Calculated properties

Compound, Symmetry, System, Functional, Remark, Result
orthorhombic nickel chromite, Ima2, -, r2SCAN+U, without LO-TO splitting, highest optical phonon frequency at Γ 685 1/cm
triclinic Mg2O7S2, P-1, -, r2SCAN, -, electron–LO-phonon coupling constant α_e 4.25; polaron binding energy E_pol (electron) 299 meV; Fröhlich polaron coupling constant for holes 11.0; average LO phonon energy 65 meV
tetragonal Ag3ClCrO4, P4/nmm, electron transport, r2SCAN with spin–orbit coupling, "The undoped crystal's own electrons and holes change the coefficient by 10 μV/K or more up to 10¹⁸ per cm³ at 900 K, and the second set's often at heavier doping and lower temperature too. Those values hang on the gap, and on giving electrons and holes the same relaxation time. r2SCAN usually makes a gap too narrow. HSE06 gives these bands a gap of 2.25 eV", Seebeck coefficient S at T = 300 K and doping concentration 1e+18 cm⁻³ -619 uV/K; Seebeck coefficient S at T = 300 K and doping concentration 1e+19 cm⁻³ -422 uV/K; Seebeck coefficient S at T = 300 K and doping concentration 1e+20 cm⁻³ -234 uV/K; Seebeck coefficient S at T = 300 K and doping concentration 1e+21 cm⁻³ -88 uV/K
tetragonal ordered Mg0.5Zn0.5SiAs2, I-4, electron transport, HSE06 with spin–orbit coupling, -, Seebeck coefficient S at T = 900 K and doping concentration 1e+18 cm⁻³ -625 uV/K; Seebeck coefficient S at T = 900 K and doping concentration 1e+19 cm⁻³ -429 uV/K; Seebeck coefficient S at T = 900 K and doping concentration 1e+20 cm⁻³ -253 uV/K; Seebeck coefficient S at T = 900 K and doping concentration 1e+21 cm⁻³ -110 uV/K